{"compound": "C8H11Cl2CuN2", "space_group": "P-1", "method": "DFT-HSE06", "computed smallest valence-to-conduction band separation at the same k-point [eV]": 3.49, "computed electronic band gap E_g with SOC included [eV]": 3.44}
{"compound": "C24H12I4N2", "space_group": "P-1, #2", "method": "r2SCAN+rVV10", "computed smallest valence-to-conduction band separation at the same k-point [eV]": 1.36, "computed electronic band gap E_g with SOC included [eV]": 1.29}
{"compound": "Pr2(CN2)3", "space_group": "C2/m", "method": "DFT-r2SCAN", "remark": "4f levels left out", "computed smallest valence-to-conduction band separation at the same k-point [eV]": 2.89}
{"compound": "CuTcBr6", "space_group": "C2/m", "method": "r2SCAN+U+rVV10", "computed smallest valence-to-conduction band separation at the same k-point [eV]": 0.30}
{"compound": "CsLiUCl5", "space_group": "C2/c, #15", "method": "DFT-HSE06", "computed smallest valence-to-conduction band separation at the same k-point [eV]": 3.10}
{"compound": "KLi2VCl6", "space_group": "R-3, #148", "method": "r2SCAN+U+rVV10", "computed smallest valence-to-conduction band separation at the same k-point [eV]": 1.62}
{"compound": "Li2Sc2TiS6", "space_group": "C2/m, #12", "method": "DFT-HSE06", "computed smallest valence-to-conduction band separation at the same k-point [eV]": 2.21, "computed electronic band gap E_g with SOC included [eV]": 1.71}
{"compound": "CsRaP", "space_group": "Pnma, #62", "method": "r2SCAN+rVV10", "computed smallest valence-to-conduction band separation at the same k-point [eV]": 1.32, "computed electronic band gap E_g with SOC included [eV]": 1.32}
{"compound": "FeSe3O9", "space_group": "Cc, #9", "method": "DFT-HSE06", "computed smallest valence-to-conduction band separation at the same k-point [eV]": 2.11}
{"compound": "normal spinel Mg2SnO4", "method": "DFT-HSE06", "computed smallest valence-to-conduction band separation at the same k-point [eV]": 3.77, "computed electronic band gap E_g with SOC included [eV]": 3.76, "computed minimum direct band gap with spin-orbit coupling [eV]": 3.76}
{"compound": "La2HgOsO8", "space_group": "C2/m, #12", "method": "DFT-r2SCAN", "computed smallest valence-to-conduction band separation at the same k-point [eV]": 1.31, "computed electronic band gap E_g with SOC included [eV]": 1.09}
{"compound": "Lu2CuB4O10", "space_group": "P21/c, #14", "method": "DFT-HSE06", "computed smallest valence-to-conduction band separation at the same k-point [eV]": 3.97}
{"compound": "RbCdAsF6", "space_group": "P312, #149", "method": "DFT-r2SCAN", "computed smallest valence-to-conduction band separation at the same k-point [eV]": 4.66}
{"compound": "Cu2ZnZrS4", "space_group": "I-42m, #121", "method": "DFT-HSE06", "computed smallest valence-to-conduction band separation at the same k-point [eV]": 2.14, "computed electronic band gap E_g with SOC included [eV]": 2.10}
{"compound": "NH4NiGa2(PO4)3·2H2O", "space_group": "C2/c", "method": "r2SCAN+U", "computed smallest valence-to-conduction band separation at the same k-point [eV]": 4.80}
{"compound": "TiGeSe3", "space_group": "Pnma", "method": "DFT-HSE06", "computed smallest valence-to-conduction band separation at the same k-point [eV]": 0.63, "computed electronic band gap E_g with SOC included [eV]": 0.56, "computed minimum direct band gap with spin-orbit coupling [eV]": 0.59}